Computed values

tetragonal ZrO2, O-site S by HSE (remark: a further charge may be stable) → highest stable charge state 6 e, lowest charge state that is stable 0.00 e
zincblende AlAs (space group F-43m, #216), interstitial N atom by HSE (remark: a lower state may be missing; this method missed its lab check) → highest stable charge state 1 e, lowest charge state that is stable -3 e
zincblende Ge0.5Si0.5 (space group F-43m, #216), Ge-site Co by r2SCAN with HSE06 band edges (remark: a charge may not be stable; this method missed its lab check) → highest stable charge state 1 e, lowest charge state that is stable -2 e
α-AlF3 (space group R-3c, #167), Al-site Zr by r2SCAN with HSE06 band edges (remark: this method missed its lab check) → highest stable charge state 1 e, lowest charge state that is stable -1 e
cubic BN (space group F-43m, #216), N-site O by DD-RSH-CAM (remark: a lower state may be missing; a further charge may be stable; this method missed its lab check) → highest stable charge state 1 e, lowest charge state that is stable -1 e
GeSi3 (space group P-4m2), Sb on Ge's site, an ordered alloy by r2SCAN with HSE06 band edges (remark: a further charge may be stable; this method missed its lab check) → highest stable charge state 1 e, lowest charge state that is stable 0.00 e
wurtzite ZnO (space group P63mc), Ga on Zn's site by r2SCAN with HSE06 band edges (remark: a further charge may be stable; this method missed its lab check) → highest stable charge state 1 e, lowest charge state that is stable 0.00 e
3R-MoS2 (space group R3m), Nb on Mo's site by DD-RSH-CAM (remark: this method missed its lab check) → highest stable charge state 0.00 e, lowest charge state that is stable -1 e
α-Si3N4 (space group P31c, #159), N-site Br, 6c site, 3-fold coordinated by silicon, average site–Si distance 1.73 Å by DD-RSH-CAM (remark: a further charge may be stable) → highest stable charge state 2 e
cubic Sc2O3 (space group Ia-3, #206), interstitial Cl atom by r2SCAN with HSE06 band edges (remark: a lower state may be missing; a further charge may be stable) → highest stable charge state 3 e, lowest charge state that is stable -1 e
rutile GeO2, Ge-site Na by HSE (remark: a further charge may be stable) → highest stable charge state 0.00 e, lowest charge state that is stable -3 e
CuAu-ordered Ga0.5Al0.5As (space group P-4m2, #115), interstitial Ti atom, chemically ordered alloy by HSE (remark: a lower state may be missing; a further charge may be stable; this method missed its lab check) → highest stable charge state 2 e, lowest charge state that is stable 0.00 e
wurtzite InN (space group P63mc, #186), interstitial Cl atom by DD-RSH-CAM (remark: a lower state may be missing; this method missed its lab check) → highest stable charge state 1 e, lowest charge state that is stable 0.00 e
3C-SiC, C-site S by HSE (remark: a further charge may be stable) → highest stable charge state 2 e, lowest charge state that is stable 0.00 e
cristobalite-like GeSe2 (space group I-42d, #122), Ge-site In by HSE (remark: a lower state may be missing; a further charge may be stable; not checked against measurements) → highest stable charge state 1 e, lowest charge state that is stable -1 e
γ-InSe (space group R3m), interstitial Cu by DD-RSH-CAM (remark: a lower state may be missing; this method missed its lab check) → highest stable charge state 1 e, lowest charge state that is stable 0.00 e